Simulation summary

YRuGa (P-6m2), neutral antisite Ga on the Y sublattice (Ga_Y), pure-element reservoirs, 36-atom supercell; MACE-MPA-0 (machine-learned potential); E_f: 1.14 eV
GeSb2Te4, neutral Te vacancy (next to 6 Sb) in a sheet, 28-atom cell, from the pure elements; DFT (r2SCAN); E_f: 1.73 eV
Ti2PtAl3 (Imma), neutral interstitial O atom (O_i), pure-element reservoirs, 24-atom supercell; DFT (PBEsol); E_f: -2.70 eV
MgSc6Cu5 (Cmmm), neutral Cu vacancy (V_Cu) (site 3 of 3), pure-element reservoirs, 36-atom supercell; DFT (PBEsol); E_f: 1.17 eV
Hf4Nb2Al3C3 (C2/c), neutral C vacancy (V_C) (site 2 of 2), pure-element reservoirs, 24-atom supercell; AM05 (remark: doubtful: it includes the strain energy of another functional's geometry); E_f: 3.29 eV
AgBiSBr2 (Cmcm), neutral Bi-on-Ag antisite, 30-atom cell, from the pure elements; PET-OMat-S+D3(BJ) (machine-learned potential); E_f: 1.24 eV
RuRh5Pd2 (I4/mmm), neutral Pd-on-Rh antisite (next to 4 Pd, 6 Rh and 2 Ru), 32-atom cell, from the pure elements; DFT (PBEsol); E_f: 0.08 eV
MoRuRhCo (Pm), neutral Mo vacancy (V_Mo) (site 2 of 2), pure-element reservoirs, 32-atom supercell; vdW-DF2 (remark: doubtful: it includes the strain energy of another functional's geometry); E_f: 1.46 eV
Sn2Si6C7Ge (Cm), neutral Si vacancy (site 3 of 6), 32-atom cell, from the pure elements; PET-OMAD-S (machine-learned potential) (remark: doubtful: the cell, or its vacuum, may be too small for this result); E_f: 4.37 eV
Sb6Se2Te7 (Cm), neutral Te-on-Se antisite (6-fold site), 45-atom cell, from the pure elements; HSE06+D3(BJ) (remark: doubtful: it includes the strain energy of another functional's geometry); E_f: 0.20 eV
ordered W1.5Mo1.5Ni (P4mm), neutral Ni vacancy (V_Ni) (next to 8 Mo and 4 W), pure-element reservoirs, 32-atom supercell; BLYP (remark: doubtful: it includes the strain energy of another functional's geometry); E_f: 2.10 eV
La14InSn (P4/mmm), neutral La vacancy (V_La) (site 2 of 5), pure-element reservoirs, 32-atom supercell; r2SCAN+SOC (remark: doubtful: it includes the strain energy of another functional's geometry); E_f: 1.43 eV
Ca9Sn3O2 (P-3m1), neutral Ca vacancy (V_Ca) (14-fold site), pure-element reservoirs, 28-atom supercell; DFT (r2SCAN); E_f: 1.68 eV
MgMn2Rh3 (P4/mmm), neutral antisite Rh on the Mn sublattice (Rh_Mn), pure-element reservoirs, 24-atom supercell; optB88-vdW (remark: doubtful: it includes the strain energy of another functional's geometry); E_f: 1.03 eV
BaPt4Al6 (P-6m2), neutral Al vacancy (V_Al) (12-fold site), pure-element reservoirs, 33-atom supercell; SOGGA (remark: doubtful: it includes the strain energy of another functional's geometry); E_f: 2.41 eV
CaB2S4 (Cc), neutral S vacancy (V_S) (site 2 of 4), pure-element reservoirs, 42-atom supercell; DFT (PBEsol); E_f: 3.16 eV